Calculated properties

Crystal	Space group	Functional	Shear modulus (Hill average) [GPa]	Young's modulus (Hill average) [GPa]	Poisson's ratio (Hill average)	Longitudinal speed of sound in a polycrystal [km/s]	Transverse speed of sound in a polycrystal [km/s]	Elastic Debye temperature [K]
Fe2Pd6Au	Fmmm	MACE-MPA-0 (machine-learned potential)	55.72	149.5	0.342	4.474	2.194	296.8